DFT results

Q: What does r²SCAN give for the Y-Zn-Ga compound Y3ZnGa (#63)?
A: The formation energy is -0.4 eV/atom.

Q: What does r²SCAN+rVV10 shifted to the HSE06 gap give for the cesium lithium cadmium bromide CsLiCdBr4 (#11)?
A: The refractive index at long wavelengths is 1.79, the electronic permittivity is 3.20, the refractive index at 589 nm is 1.83, the birefringence at long wavelengths is 0.059, the birefringence at 589 nm is 0.067 and the Abbe number is 29.

Q: What does r²SCAN give for the Sr-Pd-Sn compound Sr2Pd3Sn4 (#69)?
A: The width of hyperbolic range is 0.00 eV and the mean interband ε2 from 800 to 2500 nm is 32.

Task: estimate the r²SCAN result for the yttrium actinium cobalt boride YAcCo4B4 (#123).
Answer: unscreened plasma energy of free electrons 3.25 eV, least unscreened plasma energy over polarisations 3.14 eV, lowest plasmon 13.76 eV, sunlight absorbed by an opaque piece 47 %, daylight through a 10 nm film 31 % and width of hyperbolic range 0.00 eV

Task: estimate the r²SCAN result for Fe3GeC (C2/c).
Answer: shear modulus 58.6 GPa, Young's modulus 156 GPa, Poisson ratio 0.33, density 7.49 g/cm³, hydrostatic bulk modulus 152 GPa and universal anisotropy index 1.4

Q: What does r²SCAN give for the calcium molybdenum nitride Ca3MoN4 (#31)?
A: The electrons per atom (filled shells, Mo 4d) is 3.8, the band centre from the valence band top (filled shells, Mo 4d) is -3.09 eV, the electrons per atom (filled shells, N 2p) is 4.4 and the band centre from the valence band top (filled shells, N 2p) is -1.56 eV.

Task: estimate the r²SCAN result for Sc2Ni6B (R-3m).
Answer: absorption of a small sphere in water (400 to 700 nm) 14 μm²/μm³ and absorption of a small sphere in water (700 to 1350 nm) 3.7 μm²/μm³

Task: estimate the r²SCAN result for the barium gold gallium germanide BaAu2GaGe (#129).
Answer: electrons per atom (filled shells, Ba 5p) 6.0, band centre from the Fermi level (filled shells, Ba 5p) -13.60 eV, electrons per atom (filled shells, Au 5d) 9.6, band centre from the Fermi level (filled shells, Au 5d) -4.98 eV, electrons per atom (filled shells, Ga 4s) 1.5 and band centre from the Fermi level (filled shells, Ga 4s) -6.31 eV

Q: What does r²SCAN give for Ca6Mg2N (Fm-3m)?
A: The absorption of a small sphere in water (400 to 700 nm) is 43 μm²/μm³ and the absorption of a small sphere in water (700 to 1350 nm) is 8.8 μm²/μm³.

Q: What does r²SCAN give for the sodium cadmium thorium sulfide Na2CdThS4 (#10)?
A: The volume is 23 Å³/atom.

Task: estimate the r²SCAN result for the La-Sc-Ir compound LaSc2Ir2 (#139).
Answer: permittivity at 633 nm (ε1) 1.6 and permittivity at 633 nm (ε2) 16

Task: estimate the r²SCAN+U shifted to the HSE06 gap result for the radium lutetium iron oxide RaLuFe4O7 (#1).
Answer: refractive index at 589 nm (nearly perpendicular to the bc plane) 2.17, refractive index at 589 nm (at 18° from b) 2.21 and refractive index at 589 nm (at 47° from c) 2.44

Q: What does r²SCAN+rVV10 give for BiNiTe (P3m1)?
A: The unscreened plasma energy of free electrons is 5.41 eV, the least unscreened plasma energy over polarisations is 4.05 eV, the lowest plasmon is 17.08 eV, the plasmonic quality −ε1/ε2 at 633 nm is 0.04, the sunlight absorbed by an opaque piece is 38 % and the daylight through a 10 nm film is 18 %.

Q: What does HSE give for K4PH (#15)?
A: The calculated least direct gap is 1.29 eV and the calculated band gap with spin-orbit coupling is 1.19 eV.

Task: estimate the r²SCAN+rVV10 result for C14H10N6 (P-1).
Answer: elastic constant (C11) 27.3 GPa, elastic constant (C12) 11.9 GPa, elastic constant (C13) 8.7 GPa, elastic constant (C22) 22.2 GPa, elastic constant (C23) 10.6 GPa and elastic constant (C33) 20.6 GPa

Task: estimate the r²SCAN result for the La-Ag-In compound LaAg6In6 (#71).
Answer: colour CIELAB (L*) 86, colour CIELAB (a*) 3, colour CIELAB (b*) 2 and colour CIELAB (C*) 4

Task: estimate the r²SCAN+rVV10 result for Tl3Bi3PaTe8 (R-3m).
Answer: volume 37 Å³/atom

Q: What does r²SCAN give for Sr8IrGa2 (C2/m)?
A: The permittivity at 633 nm (ε1) is -2.6 and the permittivity at 633 nm (ε2) is 14.

Task: estimate the r²SCAN result for Li2MnGeSe4 (#31).
Answer: mean Bader charge (Li) 0.88 e, mean Bader charge (Mn) 1.15 e, mean Bader charge (Ge) 1.09 e and mean Bader charge (Se) -1.00 e

Q: What does HSE give for Cr2Ti3Nb(PO4)6 (#1)?
A: The calculated band gap is 1.4 eV.

Task: estimate the r²SCAN result for the strontium cobalt niobium nitride SrCoNb2N4 (#63).
Answer: nearest neighbours (Co–N) 1.89 Å, nearest neighbours (Nb–N) 2.03 Å and nearest neighbours (Sr–N) 2.47 Å

Task: estimate the r²SCAN result for the nickel indium antimonide Ni9InSb2 (#123).
Answer: quadrupole coupling size (Sb) 2.24 MHz and highest NQR line (Sb) 0.672 MHz

Q: What does r²SCAN+rVV10 give for the cesium mercury zinc bromide Cs2HgZn2Br6 (#2)?
A: The quadrupole coupling size (Zn) is 15.2 MHz and the highest NQR line (Zn) is 4.15 MHz.

Q: What does r²SCAN give for the Ba-Ca-Pd-In compound BaCaPd4In2 (#187)?
A: The formation energy is -0.7 eV/atom.

Task: estimate the r²SCAN+U result for the cobalt niobium oxide CoNbO4 (#12).
Answer: gap slope with pressure 2.0 meV/GPa, calculated gap slope with log volume -0.39 eV, calculated least direct gap slope with log volume -0.39 eV and hydrostatic bulk modulus 193 GPa

Task: estimate the r²SCAN result for the bismuth magnesium niobium oxide Bi6MgNb3O18 (#1).
Answer: elastic constant (C45) 0.0 GPa, elastic constant (C46) 0.0 GPa and elastic constant (C56) -3.2 GPa

Task: estimate the r²SCAN+rVV10 shifted to the HSE06 gap result for the barium hafnium telluride Ba2HfTe4 (#11).
Answer: refractive index at long wavelengths 2.56, electronic permittivity 6.55, refractive index at 589 nm 2.90, birefringence at long wavelengths 0.022, birefringence at 589 nm 0.133 and onset of direct absorption at 1 per μm 2.47 eV

Task: estimate the r²SCAN result for Nb2RhPt9 (P4/mmm).
Answer: nearest neighbours (Nb–Pt) 2.69 Å, nearest neighbours (Pt–Pt) 2.77 Å and nearest neighbours (Rh–Pt) 2.80 Å

Q: What does r²SCAN give for the strontium rhodium plutonium oxide Sr2RhPuO6 (#14)?
A: The electron density of states mass is 7.1 m_e, the effective density of conduction states at 300 K is 4.7e+20 per cm³, the distance to the next conduction band of its spin is 0.00 eV, the distance to the conduction bottom of the other spin is 0.81 eV, the hole mass is 3.4 m_e and the hole density of states mass is 2.5 m_e.

Task: estimate the r²SCAN+U result for Rb2PuTa2O7 (I4/mmm).
Answer: field gradient Vzz (Rb) 3.02 ×10²¹ V/m², field gradient's asymmetry (Rb) 0.07, quadrupole coupling size (Rb) 9.75 MHz, highest NQR line (Rb) 4.88 MHz, field gradient Vzz (Ta) -20.3 ×10²¹ V/m² and field gradient's asymmetry (Ta) 0.19

Q: What does r²SCAN give for Ba2Pt4GeAs3 (#115)?
A: The volume is 21 Å³/atom.

Q: What does r²SCAN+U give for Li2HgPuCl8 (P2/m)?
A: The nearest neighbours (Hg–Cl) is 2.43 Å, the nearest neighbours (Pu–Cl) is 2.57 Å and the nearest neighbours (Li–Cl) is 2.61 Å.